Computed values

(001) Si surface (P2₁/m, No. 11), 15.7-Å-thick slab passivated with hydrogen
functional: WC
remark: doubtful: it includes the strain energy of another functional's geometry
surface energy γ relative to the bulk crystal and gas-phase H₂: 0.136 J/m²